Computed values

hexagonal Na$_{3}$BO$_{3}$ (0001) surface [P6$_{3}$/m] | r2SCAN | γ$_{surf}$: 0.38 J m-2
trigonal Au$_{3}$Ga$_{5}$Al (20$\bar{2}$1) surface [P3m1] | r2SCAN | γ$_{surf}$: 0.92 J m-2
monoclinic ZrNb$_{3}$Mn$_{8}$ (112) surface [Cm] | r2SCAN | γ$_{surf}$: 2.35 J m-2
CsK2LiGe2Si2 [Cmcm], (110) surface | r2SCAN | γ$_{surf}$: 0.27 J m-2
cubic Hg$_{7}$BeSe$_{8}$ (100) surface [F$\bar{4}$3m] | r²SCAN+rVV10 | γ$_{surf}$: 0.21 J m-2
cubic Co$_{2}$Rh (331) surface [Fd$\bar{3}$m] | r2SCAN | γ$_{surf}$: 2.53 J m-2
cubic Fe$_{11}$Co$_{2}$Pd$_{3}$ (210) surface [Pm$\bar{3}$m] | r2SCAN | γ$_{surf}$: 2.30 J m-2
orthorhombic Ni$_{4}$PdPt (115) surface [Amm2] | r2SCAN | γ$_{surf}$: 1.92 J m-2
cubic BaBiO$_{3}$ (210) surface [Fm$\bar{3}$m] | r2SCAN (remark: perhaps lowered by a distortion) | γ$_{surf}$: 0.66 J m-2
rhombohedral Fe$_{3}$Ga$_{2}$ (0001) surface [R$\bar{3}$m] | r2SCAN | γ$_{surf}$: 1.36 J m-2
hexagonal NaHgAs (20$\bar{2}$1) surface [P$\bar{6}$2m] | r²SCAN+rVV10 (remark: perhaps lowered by a distortion) | γ$_{surf}$: 0.49 J m-2
trigonal ScTi$_{3}$Co$_{3}$Pd$_{9}$ (10$\bar{1}$0) surface [P$\bar{3}$m1] | r2SCAN | γ$_{surf}$: 1.87 J m-2
orthorhombic Cs$_{2}$CuNbS$_{4}$ (110) surface [Imm2] | r2SCAN | γ$_{surf}$: 0.12 J m-2
orthorhombic K$_{5}$Hg$_{3}$Sn$_{2}$Bi (110) surface [Cmc2$_{1}$] | r²SCAN+rVV10 | γ$_{surf}$: 0.30 J m-2
tetragonal Li$_{2}$MnN$_{2}$ (112) surface [P4$_{2}$/nmc] | r2SCAN (remark: perhaps lowered by a distortion) | γ$_{surf}$: 0.42 J m-2
orthorhombic HfMnSi (013) surface [Pnma] | r2SCAN | γ$_{surf}$: 2.25 J m-2
monoclinic TaV$_{5}$C$_{3}$ (10$\bar{1}$) surface [C2/m] | r2SCAN | γ$_{surf}$: 3.06 J m-2
triclinic TcAs$_{4}$ (01$\bar{1}$) surface [P$\bar{1}$] | r2SCAN | γ$_{surf}$: 0.85 J m-2
Au3Ga4Al2 [Immm], (031) surface | r2SCAN | γ$_{surf}$: 0.91 J m-2
cubic HfSb (110) surface [P2$_{1}$3] | r2SCAN | γ$_{surf}$: 1.21 J m-2
monoclinic As$_{2}$Se$_{3}$ (10$\bar{1}$) surface [P2$_{1}$/m] | r²SCAN+D4 | γ$_{surf}$: 0.19 J m-2
tetragonal Cu$_{3}$CdAs$_{4}$ (310) surface [I$\bar{4}$2m] | r²SCAN+rVV10 (remark: perhaps lowered by a distortion) | γ$_{surf}$: 0.28 J m-2
tetragonal CaZn$_{3}$Fe$_{8}$O$_{16}$ (100) surface [I$\bar{4}$2d] | r²SCAN+U | γ$_{surf}$: 1.17 J m-2
monoclinic Nb$_{2}$VTeSe$_{8}$ (001) surface [P2$_{1}$/m] | r²SCAN+D4 | γ$_{surf}$: 0.24 J m-2